First-principles data

We ran PBE0-D3(BJ)//ωB97X-D3(BJ) on the gas-phase dissociative ionization e⁻ + SbCl2I → SbClI⁺ + Cl + 2 e⁻ (remark: not checked against measurements) and found that its thermochemical threshold energy at 0 K is 11.31 eV.